hexagonal Bi4 K1 Sb8 Sn2 Ti12 in P6/mmm, No. 191 was studied in r2SCAN+rVV10, where its calculated density equals 6.80 g/cm^3, its E_compound − E_competing phases equals 32 meV atom⁻¹, its cohesive energy Ec equals 4.14 eV atom⁻¹ and its density of states at the Fermi level equals 0.54 per eV per atom.
Within r2SCAN, orthorhombic Cu2 Ni1 Sr3 in Pnma, No. 62 is found to have a calculated density of 4.55 g/cm^3, an E_compound − E_competing phases of 61 meV atom⁻¹, a cohesive energy Ec of 2.97 eV atom⁻¹ and a density of states at the Fermi level of 0.51 per eV per atom.
Within r2SCAN, monoclinic Cr7 Fe1 N8 in P2/m, No. 10 is found to have a calculated density of 6.18 g/cm^3, an E_compound − E_competing phases of 25 meV atom⁻¹ and a cohesive energy Ec of 4.96 eV atom⁻¹.
Within PBEsol, ScHf3N4Te2 in P-3m1 is found to have a calculated density of 9.14 g/cm^3, an E_compound − E_competing phases of 55 meV atom⁻¹ and a density of states at the Fermi level of 0.13 per eV per atom.